Computed values

Within SevenNet-l3i5 (machine-learned potential), ScSbNi₂O₆ [R3, No. 146] (-1.5% biaxial strain in (11-20), no Poisson relaxation) (remark: not the ground state) is found to have a lowest optical phonon frequency at Γ (imaginary shown as negative) of 160.0 1/cm.